First-principles data

GaRh3O6 in R-3 by HSE06 => calculated energy band gap 2.76 eV
CsTiReN4 in R-3m, (0001) facet by r2SCAN+rVV10 => surface energy σ 0.20 J m⁻²